According to r²SCAN, TiAl3-type Pd3V has a largest atomic moment of 1.61 μB, a magnetisation of 0.00 T, a size of the spin polarisation at Fermi level of 0.00 % and a lead of parallel spins over the best other order of -80 meV per magnetic atom.
At the r²SCAN+rVV10 level, TiPb2O5 (Immm) (remark: the magnetic order is undecided) shows a largest atomic moment of 0.19 μB, a magnetisation of 0.11 T, a size of the spin polarisation at Fermi level of 21 % and a lead of parallel spins over the best other order of 2 meV per magnetic atom.